[DFT-LDA] Mg3 O8 Zn5 (space group Pm), +2% strain along [001], no Poisson relaxation: mean distance to the nearest neighbour = 1.961 Å, shortest distance from O to its first shell of neighbours = 1.951 Å, longest distance from O to its first shell of neighbours = 1.984 Å